Computed values

compound, space group, case, method, remark, result, lab value
"cleavage of oxygen from surface-bound MoOCl₂, with MoCl₂ and O both staying adsorbed, on tetragonal MoSi₂(112) terminated by silicon", -, -, harmonic transition-state theory on optB88-vdW//rev-vdW-DF2, the same calculation in rev-vdW-DF2 missed its lab check on barriers, log₁₀ of the forward rate constant kf (s⁻¹) at 200 °C 9.7; log₁₀ of the forward rate constant kf (s⁻¹) at 300 °C 10.2; log₁₀ of the forward rate constant kf (s⁻¹) at 400 °C 10.6; log10 of the reverse reaction rate per site in s⁻¹ at unit coverages and 300 °C 5.1, -
the gas-phase dissociative electron attachment e⁻ + ZrCp(OH) → ZrCp + OH⁻, -, -, r2SCAN-D4//ωB97X-D3(BJ), not checked against measurements; a ground state's spin is unsure, 0 K thermochemical limit for the reaction 3.90 eV, -
"Ge(100)-(2×1), with one OH and one H on each dimer, and every OH on the same side of the row", -, "band of the skeletal bend at Ge bonded to three Ge and O (mixed with the Hf-O stretch of OH bonded to Ge and Hf; antisymmetric Hf-Cl stretch of Cl bonded to Hf; one mode per cell) at the reacting site after the step O-H* + HfCl4 → O-HfCl3* + HCl, 1.3 nm² cell", GGA-PBEsol, the product may have lower forms, harmonic wavenumber 365 cm-1, -
β-Si₃N₄(0001) slab terminated by 6.0 NH₂ and 6.0 NH per square nanometer of surface, -, "surface N atom (bonded to 2 H and Si, and to Al of the adsorbate; donating an H bond to N; level with the adsorbate-free surface's top heavy atom; one of 2 alike) beside the adsorbed product of the step N-AlEt2* + NH3 → N-AlEt(NH2)* + C2H6 (earlier: AlEt3 monomer binds at N-H and loses Et as C2H6), coverage 0.67 per nm²", HSE06 ΔSCF on r2SCAN+rVV10 geometries, "its lab check passed, but had no case like this; the product may have lower forms", "N 1s binding energy (referenced to the vacuum level of the adsorbate-free surface, calibrated to one measured line) 402.82 eV; N 1s binding energy shift relative to the substrate peak 2.38 eV", -
Co guest atoms at the symmetric (112̄1)[11̄00] tilt boundary of hcp Ru, -, "substituting for Ru, 2.39 solute atoms per nm²", DFT-LDA, the functionals differ on the solute's moment, cobalt solute magnetic moment 0.13 μB, -
pristine NiSi(010) in the Pnma setting with b as the smallest lattice parameter, -, "surface Si atom (bonded to 4 Ni and Si, and to O of the adsorbate; 0.1 Å below the adsorbate-free surface's top heavy atom; one of 2 alike) beside intact adsorbed hexafluoroacetylacetone (enol), coverage 0.89 per nm²", r2SCAN ΔSCF on r2SCAN+rVV10 geometries, "its lab check passed, but had no case like this; the thin slab distorts; the surface is metastable, as it has a lower form", "Si 2p3/2 binding energy (referenced to the Fermi level, calibrated to one measured line) 100.04 eV; Si 2p3/2 binding energy shift relative to the substrate peak 0.47 eV; initial-state component of the Si 2p3/2 binding energy shift with respect to the substrate line 0.35 eV; final-state (screening) contribution to the Si 2p3/2 binding energy shift from the substrate line 0.12 eV", -
a-MgSiO₃, -, "reaction Si-O + H2O → Si-OH + H-O of one molecule with one Si-O bond, at one 1.55 Å bond picked for a low transition state, with the attacked Si bonded to 4 O, and the leaving O to 1 Si and 1 Mg at an angle of 151° to the bond", r2SCAN on r2SCAN+rVV10 geometries, "barely checked against measurements; a learned potential made the glass; other bonds change too; probably about 0.2 eV too low, to judge by coupled cluster on molecules; the search is unsure in glasses with a metal; includes the molecule's move from another atom, where it may react more easily; the attacked bond doesn't fully break", ETS − E(lowest state of the molecule beside the bond) 0.48 eV, -
ethylenediamine-assisted hydrolysis of the Si–N bond in the silicon nitride cluster model Si(NH₂)₃-NHSiH₃ in aqueous solution, -, "3 further explicit waters, etchant at 1 mol/L, associative path", ωB97M-V/C-PCM//B3LYP-D4, "this method missed its lab check; probably overstates the barrier, as another protonated group would leave first; ωB97M-V's Si-N barriers are far below those from measured etch rates", Gibbs free energy barrier at 25 °C (largest rise from the reactants or any preceding minimum) 79.6 kJ mol⁻¹; decadic logarithm of the Eyring–Polanyi rate per bond in s⁻¹ at 25 °C with etchant at 1 mol dm⁻³ -1.2, -
adsorbed HF on Ir(111), -, -, rev-vdW-DF2, this method missed its lab check on binding energies, "ΔG_ads (harmonic approximation, 200 °C, 10 Pa) 0.72 eV; ΔG_ads (harmonic approximation, 300 °C, 10 Pa) 0.89 eV; ΔG_ads (harmonic approximation, 400 °C, 10 Pa) 1.07 eV", -
gaseous MgCl(OMe), -, name: chloro(methoxo)magnesium, binary-encounter-Bethe (BEB) theory on Hartree-Fock orbitals with an ωB97M-V threshold, not checked against measurements, maximum total electron-impact ionization cross section 10.5 Å²; electron energy at the ionization cross section maximum 71 eV, -
aqueous cleavage of the Si-N bond of SiF3-NHSiH3 (a cluster model of silicon nitride) by water (helped by NH4⁺), -, "3 further explicit waters, etchant at 1 mol/L, associative path", LC-ωPBE-D3(BJ)/SMD//B3LYP-D4, this method missed its lab check; ωB97M-V's Si-N barriers are far below those from measured etch rates, Gibbs free energy barrier at 25 °C (largest rise from the reactants or any preceding minimum) 34.4 kJ mol⁻¹; decadic logarithm of the Eyring–Polanyi rate per bond in s⁻¹ at 25 °C with etchant at 1 mol dm⁻³ 6.8, -
bare RuAl(110), -, "surface Ru atom (bonded to 6 Al and 4 Ru, and to 2 Cl of the adsorbate; 0.2 Å above the adsorbate-free surface's top heavy atom) beside reacted SnCl4 (split into Cl2Sn (on Ru) and 2 × Cl (on Al and Ru)), coverage 1.00 per nm²", r2SCAN ΔSCF on r2SCAN+rVV10 geometries, "its lab check passed, but had no case like this; other products may be lower", Ru 3d5/2 binding energy shift relative to the substrate peak 0.21 eV; initial-state component of the Ru 3d5/2 binding energy shift with respect to the substrate line 0.38 eV; final-state (screening) contribution to the Ru 3d5/2 binding energy shift from the substrate line -0.17 eV, -
D022 TaNi₃, I4/mmm, -, r²SCAN, -, lattice constant a 3.599 angstrom; c-axis lattice parameter 7.415 angstrom, "a = 3.627, c = 7.455 Å (D022)"
gaseous Si(O)MeF, -, name: fluoro(methyl)oxosilicon, ωB97X-D3(BJ), -, net Hirshfeld charge on the Si atom 0.63 e; net Hirshfeld charge on the O atom -0.47 e; Hirshfeld partial charge on the methyl (Me) ligand 0.02 e; net Hirshfeld charge on the F atom -0.17 e, -
the reaction Al(CH3)2ClF* + IrF5* → Ir(CH3)F5* + Al(CH3)ClF* on Al/Ir-terminated IrAl(110), -, -, r2SCAN+rVV10//rev-vdW-DF2, this method puts whole depositions too far uphill, energy of reaction with all species adsorbed separately 0.57 eV, -
HfCp2Me2 adsorbed on bare RuO2(110), -, "coverage 0.85 per nm², intact", r2SCAN+rVV10, "the slab's magnetism is unchecked; the slab's magnetism is probably much exaggerated; at best metastable, as a reacted form is lower in r2SCAN+rVV10", deformation energy of the surface 0.17 eV; E(adsorbate in adsorbed geometry) − E(relaxed free adsorbate) 0.38 eV; interaction energy of the deformed adsorbate and surface -2.80 eV; non-local van der Waals contribution to the adsorption energy -0.80 eV, -